The band of the symmetric C-H stretch of CH3 bonded to Al (2 modes per cell) at the reacting site after the step O-SiMe3* + AlMe3 → O-AlMe2* + SiMe4 (earlier: SiMe3(NMe2) binds at O-H and loses NMe2 as HNMe2) on SiO2(101) (α-cristobalite, 4.9 single silanols/nm²) (in-plane cell area of 1.6 nm²) was studied in rev-vdW-DF2 (remark: the product may have lower forms), where its ⟨d⟩ of the stretching bonds equals 1.106 Å.